DFT results

compound, symmetry, case, method, result
LaAu4, I4/mmm, -, DFT-HSE06, density of electronic states g(E) within roughly 0.2 eV on either side of the Fermi level 0.307 states/eV per atom
Nb2Tl, I4/mmm, -, HISS, density of electronic states g(E) within roughly 0.2 eV on either side of the Fermi level 0.462 states/eV per atom; mean Fermi speed 5.679 10⁵ m/s
Zr3Rh, Pm-3n, -, DFT-r2SCAN, density of electronic states g(E) within roughly 0.2 eV on either side of the Fermi level 1.260 states/eV per atom
MoNbAl2, P4/mmm, on the lattice of TiNbAl2, MS1, density of electronic states g(E) within roughly 0.2 eV on either side of the Fermi level 0.670 states/eV per atom